Compound; System; Method; Remark; Core-level Si 2p binding-energy shift (relative to the same atom without the defect) [eV]; Initial-state part of the Si 2p shift (relative to the same atom without the defect) [eV]; Final-state (screening) part of the Si 2p shift (relative to the same atom without the defect) [eV]
SiO₂ layer on the (111) surface of silicon; "Si atom (bonded to 1 H at 1.50 Å, 1 O at 1.75 Å and 3 Si at 2.35 to 2.54 Å; bonded to the added H; 0.4 Å into the Si from the interface) at interstitial H (charge -1; 0.6 Å into the amorphous SiO2 from the interface) in a stack"; PBEsol ΔSCF on HSE06 geometries; "atoms' shifts narrowly missed their lab check; one small model of the interface; the frozen core made Si's shifts 12% too large in test molecules"; -0.82; -0.83; 0.01